Simulation summary

| crystal | space group | method | result |
|---|---|---|---|
| Cl4 Ga1 K1 | Pnma | r2SCAN+rVV10 | distance to the next valence band 0.00 eV |
| Nb3 Rh1 Ta4 | P4/mmm | r²SCAN | width of hyperbolic range 0.00 eV; mean interband ε2 from 800 to 2500 nm 57 |
| Ag1 Br1 O1 Pb1 | P4/nmm | r2SCAN+rVV10 | energy above hull 86 meV/atom; cohesive energy 3.43 eV/atom; density 6.46 g/cm³; formation energy with spin-orbit coupling -0.716 eV/atom |
| CsCoS2 | C2/m | r2SCAN+rVV10 | hole mass (along b) 1.1 m_e; hole mass (at 2° from c) 4.1 m_e |